Relaxed structures from a DFT study of these cases:
- H2O adsorbed on a full inhibitor layer of trimethoxy(propyl)silane (bound by Si(nPr)(OMe)3 + H* → SiC5H13O2* + CH4O; 1.8 per nm²) on TiN(111), with a full layer of O in the places of the next N, and H on one O in three
- the reaction C5H13O3Si* + H2O → C5H14O3Si + OH* at a full inhibitor layer of trimethoxy(propyl)silane (bound by Si(nPr)(OMe)3 + H* → SiC5H13O2* + CH4O; 1.8 per nm²) on TiN(111), with a full layer of O in the places of the next N, and H on one O in three
- the reaction C5H13O2Si* + H2O → C5H14O3Si + H* at a full inhibitor layer of trimethoxy(propyl)silane (bound by Si(nPr)(OMe)3 + H* → SiC5H13O2* + CH4O; 1.8 per nm²) on TiN(111), with a full layer of O in the places of the next N, and H on one O in three

They can include metastable forms and reference structures, such as a clean host or a free molecule. Learned potentials proposed many of the starting structures, and made any amorphous part.

A slab (C15H45N63O49Si3Ti84), relaxed in r2SCAN+rVV10 with the first 84 atoms held:
259
Lattice="13.6884 0 0 -6.8442 11.8545 0 0 0 30" pbc="T T F"
O 4.563 0 6
O 1.629 0.565 6
O 12.385 1.129 6
O 9.452 1.694 6
O 6.518 2.258 6
O 3.585 2.823 6
O 0.652 3.387 6
O -2.281 3.952 6
O 8.474 4.516 6
O 5.541 5.081 6
O 2.607 5.645 6
O -0.326 6.21 6
O -3.259 6.774 6
O 7.496 7.339 6
O 4.563 7.903 6
O 1.63 8.467 6
O -1.304 9.032 6
O -4.237 9.597 6
O 6.518 10.161 6
O 3.585 10.726 6
O 0.652 11.29 6
Ti 9.126 0 6.95
Ti 6.192 0.565 6.95
Ti 3.259 1.129 6.95
Ti 0.326 1.694 6.95
Ti 11.081 2.258 6.95
Ti 8.148 2.823 6.95
Ti 5.215 3.387 6.95
Ti 2.281 3.952 6.95
Ti -0.652 4.516 6.95
Ti 10.103 5.081 6.95
Ti 7.17 5.645 6.95
Ti 4.237 6.21 6.95
Ti 1.304 6.774 6.95
Ti -1.63 7.339 6.95
Ti -4.563 7.903 6.95
Ti 6.192 8.467 6.95
Ti 3.259 9.032 6.95
Ti 0.326 9.597 6.95
Ti -2.607 10.161 6.95
Ti -5.541 10.726 6.95
Ti 5.215 11.29 6.95
N 0 0 8.169
N 10.755 0.565 8.169
N 7.822 1.129 8.169
N 4.889 1.694 8.169
N 1.956 2.258 8.169
N -0.978 2.823 8.169
N 9.777 3.387 8.169
N 6.844 3.952 8.169
N 3.911 4.516 8.169
N 0.978 5.081 8.169
N -1.956 5.645 8.169
N 8.8 6.21 8.169
N 5.866 6.774 8.169
N 2.933 7.339 8.169
N 0 7.903 8.169
N -2.933 8.467 8.169
N 7.822 9.032 8.169
N 4.889 9.597 8.169
N 1.956 10.161 8.169
N -0.978 10.726 8.169
N -3.911 11.29 8.169
Ti 4.563 0 9.389
Ti 1.629 0.565 9.389
Ti 12.385 1.129 9.389
Ti 9.452 1.694 9.389
Ti 6.518 2.258 9.389
Ti 3.585 2.823 9.389
Ti 0.652 3.387 9.389
Ti -2.281 3.952 9.389
Ti 8.474 4.516 9.389
Ti 5.541 5.081 9.389
Ti 2.607 5.645 9.389
Ti -0.326 6.21 9.389
Ti -3.259 6.774 9.389
Ti 7.496 7.339 9.389
Ti 4.563 7.903 9.389
Ti 1.63 8.467 9.389
Ti -1.304 9.032 9.389
Ti -4.237 9.597 9.389
Ti 6.518 10.161 9.389
Ti 3.585 10.726 9.389
Ti 0.652 11.29 9.389
N 6.199 0.564 10.609
N 3.265 1.124 10.614
N 0.321 1.697 10.614
N 11.082 2.254 10.613
N 8.148 2.822 10.615
N 5.216 3.392 10.612
N 2.285 3.946 10.612
N -0.648 4.519 10.608
N 10.107 5.078 10.616
N 7.173 5.649 10.613
N 4.242 6.209 10.614
N 1.309 6.779 10.618
N -1.627 7.338 10.614
N 9.124 7.896 10.614
N 6.195 8.469 10.613
N 3.269 9.031 10.616
N 0.326 9.596 10.608
N -2.606 10.156 10.607
N -5.539 10.727 10.619
N 5.215 11.289 10.613
N 2.282 11.847 10.609
Ti 0 -0.001 11.835
Ti 10.743 0.569 11.838
Ti 7.84 1.122 11.836
Ti 4.905 1.69 11.825
Ti 1.956 2.24 11.819
Ti -0.989 2.836 11.839
Ti 9.777 3.386 11.831
Ti 6.857 3.954 11.841
Ti 0.993 5.084 11.822
Ti -1.948 5.639 11.847
Ti 2.943 7.338 11.833
Ti 0.006 7.907 11.834
Ti -2.938 8.47 11.843
Ti 7.835 9.026 11.827
Ti 1.951 10.141 11.838
Ti -0.974 10.729 11.835
Ti 3.907 4.523 11.858
Ti 8.804 6.2 11.859
Ti 5.878 6.788 11.851
Ti 4.907 9.591 11.862
Ti -3.902 11.279 11.85
N 4.551 0.001 13.058
N 1.628 0.575 13.063
N 12.399 1.115 13.065
N 9.456 1.696 13.07
N 6.512 2.258 13.057
N 3.591 2.831 13.058
N 0.657 3.385 13.065
N -2.272 3.942 13.064
N 8.478 4.527 13.072
N 5.539 5.07 13.059
N 2.616 5.642 13.063
N -0.33 6.199 13.061
N -3.264 6.764 13.056
N 7.495 7.345 13.084
N 4.556 7.896 13.08
N 1.637 8.461 13.07
N -1.287 9.012 13.063
N -4.234 9.609 13.059
N 6.516 10.153 13.073
N 3.605 10.723 13.057
N 0.659 11.301 13.057
Ti 6.136 0.536 14.232
Ti 3.28 1.205 14.248
Ti 11.118 2.214 14.234
Ti 8.119 2.85 14.187
Ti 10.161 5.063 14.217
Ti 1.298 6.721 14.179
Ti -4.522 7.939 14.195
Ti 0.342 9.659 14.243
Ti -2.554 10.119 14.231
Ti -5.575 10.759 14.196
Ti 2.325 11.807 14.24
Ti 0.336 1.69 14.322
Ti 5.218 3.395 14.321
Ti 2.27 3.958 14.295
Ti -0.647 4.513 14.313
Ti 7.1 5.62 14.258
Ti 4.282 6.18 14.258
Ti -1.709 7.317 14.272
Ti 6.14 8.439 14.274
Ti 3.269 9.085 14.258
Ti 5.216 11.29 14.336
O -0.968 2.822 15.243
O 3.91 4.502 15.248
O 0.009 0.003 15.272
O 10.755 0.556 15.265
O 7.817 1.113 15.337
O 4.904 1.697 15.273
O 1.958 2.256 15.258
O 6.854 3.935 15.261
O 0.978 5.081 15.257
O -1.944 5.638 15.28
O 8.809 6.205 15.337
O 5.883 6.773 15.295
O -0.015 7.9 15.332
O -2.936 8.473 15.264
O 4.903 9.601 15.269
O 1.95 10.146 15.256
O -0.973 10.72 15.272
O -3.885 11.309 15.325
O 9.76 3.359 15.512
O 2.898 7.338 15.518
O 7.886 9.053 15.529
H 8.008 1.276 16.295
H 8.818 6.333 16.307
H 0.235 7.753 16.282
H -4.02 11.112 16.29
H -1.179 11.448 17.073
H 5.16 1.002 17.164
H 11.94 1.421 17.201
Si 9.691 3.355 17.176
Si 2.829 7.351 17.183
Si 8.108 9.022 17.175
H -1.693 4.043 17.349
H 2.22 4.471 17.274
H 4.557 5.67 17.321
H 3.547 10.665 17.299
O 8.821 1.993 17.539
H 7.02 5.534 17.487
H -2.94 6.755 17.459
O 1.197 7.355 17.507
O -4.581 10.292 17.535
H 0.358 2.705 17.595
H 4.349 3.225 17.561
O 8.888 7.641 17.595
H 5.734 8.634 17.611
O 5.459 0.277 17.733
O 8.873 4.649 17.739
O 3.467 8.677 17.85
H 1.948 10.108 17.824
H 6.959 3.816 17.894
C 11.369 3.379 17.956
C 3.697 5.909 17.956
H -2.914 8.445 17.982
C 3.022 10.017 18.002
C 12.064 2.016 18.108
C 7.491 4.75 18.082
C -3.455 7.502 18.065
C 6.547 9.135 18.139
C 2.843 4.646 18.153
H 6.251 10.194 18.163
C -0.138 2.162 18.404
C 3.692 3.409 18.414
H 0.347 1.186 18.486
H 3.069 2.522 18.553
C 0.692 7.355 18.841
H -3.57 11.554 18.781
H 7.519 1.154 18.879
H 11.578 1.449 18.911
C 8.508 1.612 18.884
H 11.273 3.866 18.934
H 4.115 6.24 18.915
C -4.346 10.794 18.856
H 2.148 4.802 18.986
H 0.085 6.461 18.991
H 0.078 8.246 18.991
H 3.252 10.326 19.025
H 7.417 5.014 19.14
H -3.485 7.166 19.104
H 9.25 0.896 19.241
H 0.034 2.71 19.336
H 4.316 3.532 19.305
H -5.262 11.223 19.267
H 8.503 2.482 19.548
H 6.792 7.485 19.497
H -3.995 9.994 19.513
H 1.504 7.364 19.573
C 6.68 8.571 19.563
H 4.567 8.533 20.026
H 7.598 8.931 20.041
C 5.494 8.916 20.455
H 5.39 9.999 20.558
H 5.614 8.496 21.456

A slab (C15H45N63O49Si3Ti84), relaxed in r2SCAN+rVV10 with the first 84 atoms held:
259
Lattice="13.6884 0 0 -6.8442 11.8545 0 0 0 30" pbc="T T F"
O 4.563 0 6
O 1.629 0.565 6
O 12.385 1.129 6
O 9.452 1.694 6
O 6.518 2.258 6
O 3.585 2.823 6
O 0.652 3.387 6
O -2.281 3.952 6
O 8.474 4.516 6
O 5.541 5.081 6
O 2.607 5.645 6
O -0.326 6.21 6
O -3.259 6.774 6
O 7.496 7.339 6
O 4.563 7.903 6
O 1.63 8.467 6
O -1.304 9.032 6
O -4.237 9.597 6
O 6.518 10.161 6
O 3.585 10.726 6
O 0.652 11.29 6
Ti 9.126 0 6.95
Ti 6.192 0.565 6.95
Ti 3.259 1.129 6.95
Ti 0.326 1.694 6.95
Ti 11.081 2.258 6.95
Ti 8.148 2.823 6.95
Ti 5.215 3.387 6.95
Ti 2.281 3.952 6.95
Ti -0.652 4.516 6.95
Ti 10.103 5.081 6.95
Ti 7.17 5.645 6.95
Ti 4.237 6.21 6.95
Ti 1.304 6.774 6.95
Ti -1.63 7.339 6.95
Ti -4.563 7.903 6.95
Ti 6.192 8.467 6.95
Ti 3.259 9.032 6.95
Ti 0.326 9.597 6.95
Ti -2.607 10.161 6.95
Ti -5.541 10.726 6.95
Ti 5.215 11.29 6.95
N 0 0 8.169
N 10.755 0.565 8.169
N 7.822 1.129 8.169
N 4.889 1.694 8.169
N 1.956 2.258 8.169
N -0.978 2.823 8.169
N 9.777 3.387 8.169
N 6.844 3.952 8.169
N 3.911 4.516 8.169
N 0.978 5.081 8.169
N -1.956 5.645 8.169
N 8.8 6.21 8.169
N 5.866 6.774 8.169
N 2.933 7.339 8.169
N 0 7.903 8.169
N -2.933 8.467 8.169
N 7.822 9.032 8.169
N 4.889 9.597 8.169
N 1.956 10.161 8.169
N -0.978 10.726 8.169
N -3.911 11.29 8.169
Ti 4.563 0 9.389
Ti 1.629 0.565 9.389
Ti 12.385 1.129 9.389
Ti 9.452 1.694 9.389
Ti 6.518 2.258 9.389
Ti 3.585 2.823 9.389
Ti 0.652 3.387 9.389
Ti -2.281 3.952 9.389
Ti 8.474 4.516 9.389
Ti 5.541 5.081 9.389
Ti 2.607 5.645 9.389
Ti -0.326 6.21 9.389
Ti -3.259 6.774 9.389
Ti 7.496 7.339 9.389
Ti 4.563 7.903 9.389
Ti 1.63 8.467 9.389
Ti -1.304 9.032 9.389
Ti -4.237 9.597 9.389
Ti 6.518 10.161 9.389
Ti 3.585 10.726 9.389
Ti 0.652 11.29 9.389
N 6.199 0.566 10.609
N 3.265 1.124 10.614
N 0.321 1.697 10.613
N 11.082 2.254 10.613
N 8.148 2.822 10.616
N 5.216 3.393 10.612
N 2.285 3.947 10.612
N -0.648 4.519 10.608
N 10.107 5.078 10.616
N 7.173 5.649 10.613
N 4.242 6.21 10.615
N 1.31 6.778 10.617
N -1.628 7.337 10.614
N 9.123 7.895 10.613
N 6.195 8.469 10.612
N 3.27 9.03 10.615
N 0.327 9.596 10.607
N -2.606 10.157 10.607
N -5.54 10.727 10.618
N 5.214 11.289 10.613
N 2.283 11.847 10.609
Ti 0 0 11.833
Ti 10.744 0.571 11.838
Ti 7.842 1.121 11.836
Ti 4.905 1.691 11.827
Ti 1.956 2.243 11.819
Ti -0.988 2.837 11.841
Ti 9.778 3.387 11.833
Ti 6.858 3.957 11.838
Ti 0.993 5.083 11.822
Ti -1.948 5.639 11.848
Ti 2.941 7.339 11.833
Ti 0.006 7.906 11.832
Ti -2.938 8.471 11.84
Ti 7.835 9.025 11.824
Ti 1.954 10.141 11.835
Ti -0.973 10.731 11.832
Ti -3.903 11.278 11.849
Ti 3.907 4.523 11.859
Ti 8.804 6.199 11.861
Ti 5.879 6.787 11.851
Ti 4.908 9.59 11.863
N 4.552 0.002 13.06
N 1.628 0.575 13.063
N 12.399 1.114 13.065
N 9.456 1.696 13.071
N 6.513 2.256 13.059
N 3.591 2.832 13.06
N 0.657 3.386 13.066
N -2.273 3.942 13.064
N 8.478 4.527 13.074
N 5.539 5.069 13.061
N 2.616 5.642 13.063
N -0.33 6.201 13.061
N -3.263 6.763 13.056
N 7.494 7.346 13.084
N 4.556 7.896 13.08
N 1.64 8.46 13.066
N -1.289 9.011 13.057
N -4.236 9.609 13.056
N 6.516 10.152 13.071
N 3.605 10.722 13.057
N 0.657 11.307 13.056
Ti 11.117 2.214 14.235
Ti 8.119 2.851 14.187
Ti 10.162 5.06 14.221
Ti 1.3 6.721 14.179
Ti -4.523 7.94 14.192
Ti 0.347 9.656 14.22
Ti -2.556 10.12 14.223
Ti -5.577 10.758 14.193
Ti 2.325 11.803 14.239
Ti 6.125 0.534 14.255
Ti 3.28 1.208 14.252
Ti 0.333 1.69 14.322
Ti 5.213 3.395 14.328
Ti 2.267 3.958 14.293
Ti -0.647 4.512 14.307
Ti 7.101 5.619 14.26
Ti 4.28 6.183 14.261
Ti -1.714 7.317 14.275
Ti 6.142 8.439 14.275
Ti 3.268 9.082 14.262
Ti 5.213 11.291 14.334
O -0.968 2.822 15.244
O 3.912 4.505 15.249
O 0.009 0.002 15.271
O 10.755 0.555 15.266
O 7.818 1.111 15.338
O 4.905 1.698 15.26
O 1.957 2.256 15.26
O 6.854 3.935 15.262
O 0.979 5.087 15.271
O -1.94 5.641 15.284
O 8.809 6.205 15.337
O 5.883 6.773 15.296
O -0.014 7.911 15.321
O -2.935 8.475 15.26
O 4.905 9.6 15.266
O 1.945 10.143 15.26
O -0.972 10.715 15.269
O -3.888 11.307 15.319
O 9.761 3.355 15.518
O 2.887 7.331 15.523
O 7.886 9.053 15.528
H 8.03 1.274 16.29
H 8.82 6.366 16.305
H 0.259 7.829 16.269
H -4.028 11.096 16.28
H -0.837 10.288 17.065
H 11.979 1.41 17.204
Si 9.703 3.34 17.183
Si 2.788 7.345 17.194
Si 8.117 9.015 17.173
H -1.69 4.03 17.33
H 2.332 4.327 17.257
H 3.681 10.645 17.275
H 4.552 5.751 17.358
O 8.836 1.97 17.536
H 4.558 3.268 17.522
H 7.045 5.521 17.486
H -2.947 6.718 17.466
O -4.57 10.287 17.525
H 0.384 2.715 17.568
O 1.162 7.478 17.56
O 8.896 7.63 17.58
H 5.738 8.664 17.623
H 0.257 5.608 17.737
O 8.89 4.626 17.764
O 3.49 8.662 17.801
H 2.066 10.187 17.842
H 6.97 3.804 17.888
C 11.386 3.365 17.951
C 3.654 5.9 17.972
H -2.885 8.42 17.953
H 0.023 9.395 17.959
O -0.728 9.999 17.991
C 3.135 10.023 17.986
C 12.101 2.012 18.106
C 2.933 4.554 18.139
C 7.505 4.734 18.087
C -3.445 7.489 18.056
C 6.569 9.132 18.155
H 6.297 10.195 18.218
C 0.352 6.543 18.291
C -0.101 2.184 18.391
C 3.901 3.405 18.383
H -0.631 7 18.411
H 0.398 1.216 18.493
H 3.362 2.468 18.539
H -3.654 11.658 18.729
H 7.678 0.876 18.824
C -4.299 10.787 18.835
H 11.632 1.445 18.918
C 8.544 1.537 18.866
H 11.297 3.861 18.925
H 4.021 6.251 18.945
H 2.233 4.616 18.977
H 3.411 10.304 19.006
H 7.417 4.997 19.144
H -3.482 7.173 19.101
H 9.395 0.987 19.274
H 0.067 2.753 19.311
H 4.523 3.592 19.265
H 0.782 6.356 19.276
H -5.226 11.08 19.333
H -3.776 10.037 19.432
H 8.317 2.387 19.517
H 6.808 7.434 19.453
C 6.712 8.519 19.558
H 4.604 8.498 20.042
H 7.643 8.849 20.034
C 5.542 8.849 20.475
H 5.456 9.929 20.621
H 5.664 8.388 21.458

A slab (C15H43N63O48Si3Ti84), relaxed in r2SCAN+rVV10 with the first 84 atoms held:
256
Lattice="13.6884 0 0 -6.8442 11.8545 0 0 0 30" pbc="T T F"
O 4.563 0 6
O 1.629 0.565 6
O 12.385 1.129 6
O 9.452 1.694 6
O 6.518 2.258 6
O 3.585 2.823 6
O 0.652 3.387 6
O -2.281 3.952 6
O 8.474 4.516 6
O 5.541 5.081 6
O 2.607 5.645 6
O -0.326 6.21 6
O -3.259 6.774 6
O 7.496 7.339 6
O 4.563 7.903 6
O 1.63 8.467 6
O -1.304 9.032 6
O -4.237 9.597 6
O 6.518 10.161 6
O 3.585 10.726 6
O 0.652 11.29 6
Ti 9.126 0 6.95
Ti 6.192 0.565 6.95
Ti 3.259 1.129 6.95
Ti 0.326 1.694 6.95
Ti 11.081 2.258 6.95
Ti 8.148 2.823 6.95
Ti 5.215 3.387 6.95
Ti 2.281 3.952 6.95
Ti -0.652 4.516 6.95
Ti 10.103 5.081 6.95
Ti 7.17 5.645 6.95
Ti 4.237 6.21 6.95
Ti 1.304 6.774 6.95
Ti -1.63 7.339 6.95
Ti -4.563 7.903 6.95
Ti 6.192 8.467 6.95
Ti 3.259 9.032 6.95
Ti 0.326 9.597 6.95
Ti -2.607 10.161 6.95
Ti -5.541 10.726 6.95
Ti 5.215 11.29 6.95
N 0 0 8.169
N 10.755 0.565 8.169
N 7.822 1.129 8.169
N 4.889 1.694 8.169
N 1.956 2.258 8.169
N -0.978 2.823 8.169
N 9.777 3.387 8.169
N 6.844 3.952 8.169
N 3.911 4.516 8.169
N 0.978 5.081 8.169
N -1.956 5.645 8.169
N 8.8 6.21 8.169
N 5.866 6.774 8.169
N 2.933 7.339 8.169
N 0 7.903 8.169
N -2.933 8.467 8.169
N 7.822 9.032 8.169
N 4.889 9.597 8.169
N 1.956 10.161 8.169
N -0.978 10.726 8.169
N -3.911 11.29 8.169
Ti 4.563 0 9.389
Ti 1.629 0.565 9.389
Ti 12.385 1.129 9.389
Ti 9.452 1.694 9.389
Ti 6.518 2.258 9.389
Ti 3.585 2.823 9.389
Ti 0.652 3.387 9.389
Ti -2.281 3.952 9.389
Ti 8.474 4.516 9.389
Ti 5.541 5.081 9.389
Ti 2.607 5.645 9.389
Ti -0.326 6.21 9.389
Ti -3.259 6.774 9.389
Ti 7.496 7.339 9.389
Ti 4.563 7.903 9.389
Ti 1.63 8.467 9.389
Ti -1.304 9.032 9.389
Ti -4.237 9.597 9.389
Ti 6.518 10.161 9.389
Ti 3.585 10.726 9.389
Ti 0.652 11.29 9.389
N 6.2 0.565 10.61
N 3.266 1.125 10.615
N 0.321 1.697 10.614
N 11.082 2.254 10.614
N 8.148 2.822 10.616
N 5.216 3.392 10.612
N 2.284 3.945 10.612
N -0.648 4.518 10.609
N 10.108 5.078 10.616
N 7.173 5.649 10.611
N 4.241 6.208 10.614
N 1.309 6.778 10.618
N -1.627 7.338 10.613
N 9.123 7.896 10.612
N 6.194 8.47 10.611
N 3.268 9.03 10.615
N 0.327 9.596 10.608
N -2.605 10.158 10.607
N -5.54 10.728 10.618
N 5.214 11.289 10.614
N 2.283 11.848 10.61
Ti 0.001 0.001 11.835
Ti 10.745 0.572 11.841
Ti 7.842 1.122 11.837
Ti 4.907 1.69 11.83
Ti 1.956 2.238 11.824
Ti -0.987 2.837 11.843
Ti 9.779 3.386 11.834
Ti 6.858 3.955 11.837
Ti 0.993 5.081 11.825
Ti -1.946 5.64 11.847
Ti 5.876 6.786 11.848
Ti 2.941 7.338 11.834
Ti 0.006 7.906 11.833
Ti -2.939 8.47 11.839
Ti 7.835 9.026 11.822
Ti 1.955 10.141 11.837
Ti -0.971 10.731 11.835
Ti -3.903 11.279 11.849
Ti 3.905 4.521 11.858
Ti 8.804 6.199 11.857
Ti 4.905 9.592 11.861
N 4.553 0.002 13.063
N 1.63 0.575 13.065
N 12.398 1.114 13.068
N 9.457 1.698 13.074
N 6.513 2.255 13.06
N 3.59 2.828 13.062
N 0.658 3.385 13.069
N -2.271 3.941 13.065
N 8.477 4.528 13.07
N 5.538 5.067 13.057
N 2.615 5.639 13.063
N -0.33 6.2 13.061
N -3.262 6.767 13.051
N 7.494 7.346 13.078
N 4.551 7.895 13.076
N 1.637 8.461 13.07
N -1.285 9.012 13.059
N -4.234 9.609 13.055
N 6.514 10.153 13.068
N 3.604 10.723 13.058
N 0.658 11.307 13.061
Ti 11.121 2.213 14.241
Ti 8.117 2.853 14.183
Ti 10.164 5.069 14.21
Ti 1.299 6.72 14.179
Ti -4.524 7.94 14.188
Ti 0.344 9.662 14.24
Ti -2.548 10.118 14.228
Ti -5.579 10.757 14.186
Ti 2.327 11.807 14.24
Ti 6.124 0.532 14.265
Ti 3.279 1.206 14.257
Ti 0.332 1.693 14.318
Ti 5.214 3.394 14.325
Ti 2.266 3.956 14.297
Ti -0.647 4.512 14.308
Ti 7.1 5.619 14.253
Ti 4.278 6.181 14.256
Ti -1.71 7.319 14.272
Ti 6.136 8.436 14.264
Ti 3.27 9.082 14.264
Ti 5.209 11.291 14.336
O 3.912 4.503 15.249
O 10.757 0.559 15.274
O 4.907 1.699 15.264
O 1.956 2.251 15.269
O -0.968 2.822 15.257
O 6.854 3.938 15.262
O 0.98 5.083 15.273
O -1.943 5.645 15.283
O 8.81 6.21 15.329
O 5.882 6.771 15.29
O -0.014 7.911 15.328
O -2.94 8.476 15.262
O 4.905 9.599 15.266
O 1.951 10.145 15.256
O -0.97 10.717 15.255
O -3.887 11.287 15.336
O -6.834 11.851 15.275
O 7.826 1.121 15.351
O 9.758 3.378 15.506
O 2.892 7.322 15.516
O 7.854 9.044 15.496
H 8.033 1.284 16.299
H 8.835 6.342 16.298
H 0.252 7.804 16.277
H -3.994 11.053 16.286
Si 8.031 9.032 17.15
Si 9.698 3.428 17.164
Si 2.773 7.308 17.186
H -1.699 4.146 17.251
H 2.435 4.287 17.299
H 4.605 5.77 17.307
H 3.344 10.687 17.395
H 0.814 0.135 17.474
H 12.119 1.584 17.463
H 4.676 3.281 17.533
H 6.996 5.577 17.465
H -2.88 6.958 17.478
O 1.149 7.327 17.532
O 8.876 2.046 17.57
O 8.896 7.706 17.551
H 5.758 8.29 17.61
O -4.752 10.342 17.61
O 8.857 4.712 17.717
H 0.348 5.416 17.705
O 3.379 8.67 17.803
H 0.446 2.891 17.918
C 11.37 3.565 17.941
H 6.955 3.861 17.874
H 1.776 10.002 17.859
H 5.939 9.976 17.944
C 3.728 5.911 17.951
C 2.851 9.963 18.046
C 7.477 4.799 18.061
C -3.487 7.603 18.117
C 6.442 9.009 18.064
C 3.045 4.551 18.166
C 0.365 6.365 18.241
H -3.013 8.583 18.186
C -5.33 11.532 18.176
C 12.1 2.27 18.315
H -0.651 6.757 18.307
H 2.329 0.373 18.374
C 4.05 3.434 18.414
H 3.542 2.49 18.625
C -0.163 2.569 18.767
H 11.251 4.188 18.836
C 8.588 1.714 18.927
H 4.118 6.285 18.906
H 7.523 1.494 19.019
H 2.361 4.615 19.017
H 11.555 1.758 19.116
H 7.401 5.064 19.12
H -3.573 7.154 19.109
H 3.048 10.215 19.092
H -5.839 11.297 19.113
H 9.167 0.834 19.213
H 0.316 1.699 19.219
H 0.757 6.222 19.25
H 4.697 3.668 19.265
H -0.154 3.37 19.513
C 6.663 8.677 19.549
H 8.835 2.538 19.603
H 6.928 7.619 19.633
H 7.526 9.225 19.947
H 4.567 8.446 20.043
C 5.445 8.978 20.414
H 5.213 10.046 20.39
H 5.613 8.695 21.455
